Simulation summary

Within r2SCAN, Zn2Ca2SiGe (No. 12) is found to have an average distance d_avg from Si to the 3 nearest atoms of 2.417 Å and an average distance d_avg from Ge to the 3 nearest atoms of 2.460 Å. Within r2SCAN, Mg2Si2P3Bi (C2) is found to have an average distance d_avg from Si to the 3 nearest atoms of 2.272 Å.